Simulation summary

Q: What does r2SCAN+rVV10 give for the band of the O-H stretch of OH bonded to Si (2 modes per cell) at the reacting site before the step O-H* + MoO2Cl2 → O-MoO2Cl* + HCl on Si(100)-(2×1) surface made up of H–Si–Si–OH dimers with all OH groups on one side of the row (1.2 nm² cell) (remark: not checked against measurements; this method's intensities are noisy on Si and Ge, and weak ones by twofold or more)?
A: The infrared intensity per cell for polarization perpendicular to the surface is 34 km/mol.